First-principles data

| Formula | Space group | Theory | Result |
|---|---|---|---|
| PdCo7 | P-6m2 | r²SCAN with spin–orbit coupling | orbital moments (spins along c, Pd) 0.025 μB; orbital moments (spins along a, Pd) 0.026 μB |
| IrMn5 | Amm2 | r²SCAN with spin–orbit coupling | orbital moments (spins along a, Ir) -0.002 μB |
| PtPd2Rh | P4/mmm | r²SCAN with spin–orbit coupling | orbital moments (spins along c, Rh) 0.107 μB; orbital moments (spins along c, Pd) 0.035 μB; orbital moments (spins along c, Pt) 0.056 μB; orbital moments (spins along a, Rh) 0.105 μB; orbital moments (spins along a, Pd) 0.026 μB; orbital moments (spins along a, Pt) 0.080 μB |
| PtRhNiV | I-4m2 | r²SCAN with spin–orbit coupling | orbital moments (spins along [1 −1 0], V) 0.007 μB; orbital moments (spins along [1 −1 0], Ni) 0.031 μB; orbital moments (spins along [110], Ni) 0.033 μB |